We ran HSE on BiYTe3 (space group #160) (remark: without spin-orbit coupling) and found that its computed energy band gap is 1.30 eV.
We ran r²SCAN on the MnMoZr (001) surface (space group #63) and found that its electron work function is 3.22 eV.
When the orthorhombic lanthanum scandate (100) surface is calculated with band alignment (HSE06, as a correction to r2SCAN), the ΔEc relative to GaAs (HSE06) is 2.92 eV, the HSE06 hole injection barrier from GaAs is 1.59 eV and the HSE06 limiting barrier height from GaAs at the most stable surface is 1.59 eV.
When the ZrBiO4 (010) surface (space group #2) is calculated with r²SCAN, the surface energy is 0.81 J/m2.